Simulation summary

We ran rev-vdW-DF2 on an adlayer of CHC on Si/Ti-terminated Ti5Si3(0001) (1.44 nm² cell) (remark: the surface itself rearranges; a forced packing, past saturation; the program warned about an electronic state) and found that its work function (9.0 per nm²) is 4.19 eV and its mean Bader charge per adsorbate (9.0 per nm²) is -1.71 e.
We ran DFT-LDA on Gd-doped wurtzite Al0.75Sc0.25N with Gd on 4.17% of cation sites (stress-free, Al34Sc12Gd2N48 SQS supercell, one configuration) (remark: not checked against measurements) and found that its lattice constant a is 3.231 Å and its lattice constant c is 4.973 Å.